Computed values

According to GGA-PBE, rock-salt HfN (Fm$\bar{3}$m, No. 225) has a DOS near E$_{F}$ (about ±0.2 eV) of 0.310 states/eV per atom, an average v$_{F}$ of 10.70 10⁵ m/s, a G$_{Hill}$ of 158.9 GPa, a Young's modulus E in the Hill approximation of 399.0 GPa, a stiffness matrix element C11 of 592.9 GPa and a stiffness matrix element C12 of 111.1 GPa. Experimentally, HfN (Fm-3m) has a shear modulus of 202 GPa (cubic), a Young's modulus of 420 GPa (ceramic, 298 K, stoichiometric, porosity unknown), a C11 of 679 GPa (rock salt) and a C12 of 119 GPa (rock salt).

At the GGA-PBEsol level, SrFe$_{2}$Bi$_{2}$ (I4/mmm, No. 139) shows a DOS near E$_{F}$ (about ±0.2 eV) of 0.515 states/eV per atom, an electron spin polarization in an energy window around E$_{F}$ of 3.12 %, a maximum site-projected spin moment of 2.499 μ_B, a free-carrier plasma energy averaged over all directions of 3.353 eV, an ab-plane unscreened plasma frequency of 3.981 eV and a Drude plasma frequency for light polarized along c of 1.429 eV.